Q: What does r2SCAN meta-GGA give for C on O's site near the interface of amorphous SiO2 on amorphous InGaZnO4 (4.0 Å into the amorphous InGaZnO4 from interface 1) (remark: one site in one model; one charge is only metastable; includes a wider rearrangement of the stack; an unsure charge correction; the same calculation in HSE06 missed its lab check)?
A: The +6/+5 trap level above the valence band edge of amorphous InGaZnO₄ is 3.00 eV.